| crystal | system | theory | remark | result |
|---|---|---|---|---|
| the aqueous reaction H2O2 + GeF2(OH)(SiH3) → H2O + GeF2(OH)(OSiH3) | undissociated molecules at 1 mol/L in pure water, no explicit solvent | ωB97M-V/C-PCM//B3LYP-D4 | checked against only a few measurements | reaction Gibbs energy Δ_rG at 25 °C -417.1 kJ/mol |
| reaction CH3C(O)OOH + Si(OH)3(Si(SiH3)3) ⟶ CH3COOH + Si(OH)3(OSi(SiH3)3) (aqueous) | undissociated solutes at 1 mol L⁻¹ in pure water, no explicit solvent molecules | r²SCAN-D4/SMD//B3LYP-D4 | checked against only a few measurements | reaction Gibbs energy Δ_rG at 25 °C -490.5 kJ/mol |
| H2O2 + Hf(OH)3(OHfF3) → HfF3(OOH) + Hf(OH)4 (in water) | undissociated solutes at 1 mol L⁻¹ in pure water, no explicit solvent molecules | LC-ωPBE-D3(BJ)/SMD//B3LYP-D4 | checked against only a few measurements | reaction Gibbs energy Δ_rG at 25 °C 15.8 kJ/mol |
| Si(NH2)3(SiH3) + H2O → Si(OH)(NH2)3 + SiH4 (in water) | undissociated solutes at 1 mol L⁻¹ in pure water, no explicit solvent molecules | ωB97M-V/C-PCM//B3LYP-D4 | checked against only a few measurements | reaction Gibbs energy Δ_rG at 25 °C -131.6 kJ/mol |
| aqueous conversion of H3PO4 + Ga(OH)2(OGaCl2(H2O))(H2O) into P(O)(OH)2(OGaCl2(H2O)) + Ga(OH)3(H2O) | undissociated solutes at 1 mol L⁻¹ in pure water, no explicit solvent molecules | LC-ωPBE-D3(BJ)/SMD//B3LYP-D4 | checked against only a few measurements | reaction Gibbs energy Δ_rG at 25 °C 10.3 kJ/mol |
| aqueous reaction H14N6Si4 (SMILES N[Si]1(N)N[SiH2]N[SiH2]N[SiH2]N1) + H3PO4 → Si(NH2)2(OP(O)(OH)2)(NHSiH2NHSiH2NHSiH2NH2) | undissociated solutes at 1 mol L⁻¹ in pure water, no explicit solvent molecules | ωB97M-V/C-PCM//B3LYP-D4 | checked against only a few measurements | reaction Gibbs energy Δ_rG at 25 °C -39.9 kJ/mol |
| H2O + GeF(OH)(SiH3)2 → GeF(OH)2(SiH3) + SiH4 (in water) | undissociated solutes at 1 mol L⁻¹ in pure water, no explicit solvent molecules | DLPNO-CCSD(T)/CBS//B3LYP-D4 plus ωB97M-V/SMD solvation | checked against only a few measurements | reaction Gibbs energy Δ_rG at 25 °C -37.8 kJ/mol |
| HF + Al(OH)2(NH2)(H2O) → NH3 + AlF(OH)2(H2O) (in water) | undissociated solutes at 1 mol L⁻¹ in pure water, no explicit solvent molecules | ωB97M-V/C-PCM//B3LYP-D4 | checked against only a few measurements | reaction Gibbs energy Δ_rG at 25 °C -29.3 kJ/mol |
| reaction in water with reactants H3PO4 and Cd(OH)(SeH)(H2O)2 and products P(O)(OH)2(OCd(OH)(H2O)2) and SeH2 | undissociated solutes at 1 mol L⁻¹ in pure water, no explicit solvent molecules | DLPNO-CCSD(T)/CBS//B3LYP-D4 plus ωB97M-V/SMD solvation | checked against only a few measurements | reaction Gibbs energy Δ_rG at 25 °C 11.8 kJ/mol |
| the aqueous reaction CH3C(O)OOH + SiF(OH)(GeH3)2 → CH3COOH + SiF(OH)(GeH3)(OGeH3) | undissociated molecules at 1 mol/L in pure water, no explicit solvent | DLPNO-CCSD(T)/CBS//B3LYP-D4 plus ωB97M-V/SMD solvation | checked against only a few measurements | reaction Gibbs energy Δ_rG at 25 °C -482.7 kJ/mol |
| the aqueous reaction Br2 + Zn(OH)(TeH)(H2O)2 → TeHBr + ZnBr(OH)(H2O)2 | undissociated molecules at 1 mol/L in pure water, no explicit solvent | ωB97M-V/C-PCM//B3LYP-D4 | checked against only a few measurements | reaction Gibbs energy Δ_rG at 25 °C -156.0 kJ/mol |
| the aqueous reaction NH2OH + Ge(OH)(GeH3)3 → Ge(OH)(GeH3)2(ONH2) + GeH4 | undissociated molecules at 1 mol/L in pure water, no explicit solvent | DLPNO-CCSD(T)/CBS//B3LYP-D4 plus ωB97M-V/SMD solvation | checked against only a few measurements | reaction Gibbs energy Δ_rG at 25 °C -0.3 kJ/mol |
| aqueous reaction H2O2 + H4O4Si2 (SMILES O[Si]1(O)O[SiH2]O1) → Si(OH)2(OOH)(OSiH2OH) | undissociated solutes at 1 mol L⁻¹ in pure water, no explicit solvent molecules | DLPNO-CCSD(T)/CBS//B3LYP-D4 plus ωB97M-V/SMD solvation | checked against only a few measurements | reaction Gibbs energy Δ_rG at 25 °C -57.5 kJ/mol |
| reaction HCl + Al(OH)2(NHAlCl2(H2O))(H2O) → Al(OH)2(NH2)(H2O) + AlCl3(H2O) in water | undissociated solutes at 1 mol L⁻¹ in pure water, no explicit solvent molecules | LC-ωPBE-D3(BJ)/SMD//B3LYP-D4 | checked against only a few measurements | reaction Gibbs energy Δ_rG at 25 °C -50.8 kJ/mol |
| CH3C(O)OOH + SiF2(OH)(GeH3) → CH3COOH + SiF2(OH)(OGeH3) (in water) | undissociated solutes at 1 mol L⁻¹ in pure water, no explicit solvent molecules | ωB97M-V/SMD//B3LYP-D4 | checked against only a few measurements | reaction Gibbs energy Δ_rG at 25 °C -474.9 kJ/mol; electronic reaction energy -480.4 kJ/mol |
| the aqueous reaction SiF3(N(CH3)2) + H2O → CH3(NHCH3) + SiF3(OH) | undissociated molecules at 1 mol/L in pure water, no explicit solvent | ωB97M-V/C-PCM//B3LYP-D4 | checked against only a few measurements | reaction Gibbs energy Δ_rG at 25 °C -43.1 kJ/mol |